r2SCAN meta-GGA predicts that tetragonal Mg2ZnGa9 [P4/mmm, No. 123] has a density of states within about 0.4 eV of the Fermi level of 0.330 states/eV per atom.
TM gives monoclinic Ru5Rh [C2/m, No. 12] a density of states within about 0.4 eV of the Fermi level of 0.892 states/eV per atom.
rev-vdW-DF2 gives the Pt_Ge^{0} defect in trigonal Zr6PtGe2 [P31m, No. 157] (27-atom simulation cell) a density of states within about 0.4 eV of the Fermi level of 0.994 states/eV per atom.
DFT (PBEsol) predicts that monoclinic La3IrPt2 [C2/m, No. 12] has a density of states within about 0.4 eV of the Fermi level of 0.577 states/eV per atom, a shear modulus (Hill average) of 28.44 GPa, a Young's modulus (Hill average) of 77.70 GPa, a Poisson's ratio (Hill average) of 0.366, a longitudinal speed of sound in a polycrystal of 3.506 km/s and a transverse speed of sound in a polycrystal of 1.611 km/s.
DFT (PBEsol) gives the B_C defect (6-fold site) in rhombohedral Al8C3N4 [R-3m, No. 166] (16.7% B-doped) a density of states within about 0.4 eV of the Fermi level of 0.110 states/eV per atom.
DFT (PBEsol) predicts that the Sb_Ge defect in tetragonal ordered TaVGe0.5Si0.5 [P4mm, No. 99] (site fraction 1/4) has a density of states within about 0.4 eV of the Fermi level of 0.620 states/eV per atom.
r2SCAN meta-GGA predicts that the Al_Zn defect in tetragonal LaPt2ZnSi [P4/nmm, No. 129] (25% Al-doped) has a density of states within about 0.4 eV of the Fermi level of 0.648 states/eV per atom.
r2SCAN meta-GGA predicts that the In_Ga defect in tetragonal Mg2Rh5GaB2 [P4/mbm, No. 127] (site fraction 1/4) has a density of states within about 0.4 eV of the Fermi level of 0.268 states/eV per atom.
SCAN+rVV10 gives Cs2IrCl4Br2 [I4/mmm] a density of states within about 0.4 eV of the Fermi level of 0.564 states/eV per atom, a spin polarisation near the Fermi level of -45.56 % and a largest spin moment on one atom of 0.605 μB.
AM05+SOC predicts that the Y_Hf defect in tetragonal HfCrPt6 [P4/mmm, No. 123] (site fraction 1/4) has a density of states within about 0.4 eV of the Fermi level of 0.877 states/eV per atom, a net spin moment of the cell of 10.91 μB, a largest spin moment on one atom of 2.891 μB and a largest orbital moment on one atom, in size of 0.145 μB.
BEEF-vdW predicts that the Ta_Se^{0} defect (3-fold site) in monoclinic Ta2SnSe4 [Cm, No. 8] (35-atom simulation cell) has a density of states within about 0.4 eV of the Fermi level of 0.333 states/eV per atom.
HSE06 hybrid DFT gives the Ag_Pd defect (13-fold site) in tetragonal Pd3Ge [I4/mcm, No. 140] (site fraction 1/24) a density of states within about 0.4 eV of the Fermi level of 0.206 states/eV per atom.
HSE06 hybrid DFT predicts that the Ga_Al defect in trigonal CaCuAl [P31m, No. 157] (site fraction 1/9) has a density of states within about 0.4 eV of the Fermi level of 0.385 states/eV per atom.
DFT-LDA gives tetragonal ordered In0.5Ga0.5Sb [P4/mmm, No. 123] a density of states within about 0.4 eV of the Fermi level of 0.584 states/eV per atom.
HISS gives hexagonal Ni5Si [P-62m, No. 189] a density of states within about 0.4 eV of the Fermi level of 0.624 states/eV per atom.
DFT (PBEsol) predicts that the Pd_Pt^{0} defect (site 2 of 4) in tetragonal Pt9Pd2Au [P4/mmm, No. 123] (24-atom simulation cell) has a density of states within about 0.4 eV of the Fermi level of 1.478 states/eV per atom.